ZnSr<sub>2</sub>O<sub>2</sub>I<sub>2</sub> (#139), ultrathin sheet, 3-layer-thick film; PBEsol; ionization potential: 5.21 eV
LiCsSeO<sub>4</sub> (110) surface (#216), film 11.5 angstroms in thickness; PBEsol; ionization potential: 6.31 eV
Ag3AsSe4 (Pmn21), (100) surface, 4.0 Å film; HSE06; ionization potential: 5.73 eV
monoclinic NaLiZnSe₂ (C2/m), (010) surface, slab thickness = 8.1 Å; PBEsol; ionization potential: 4.85 eV
Cd<sub>2</sub>SSe (110) surface (#141), film 3.9 angstroms in thickness; r²SCAN; ionization potential: 5.54 eV
SnFr<sub>2</sub>I<sub>4</sub>, (100)-cut slab, thickness t ≈ 12 Å (ordered-cell indices), Br substitution at the outermost I sites; PBEsol; ionization potential: 4.74 eV
PtSn<sub>2</sub>S<sub>6</sub> (#12), ultrathin sheet, 2-layer-thick film; HSE12s; ionization potential: 7.07 eV
VCsSe<sub>2</sub> (001) surface (#15), film 10.6 angstroms in thickness; HSE06 (remark: doubtful: this k-mesh is coarse for a metal); ionization potential: 4.74 eV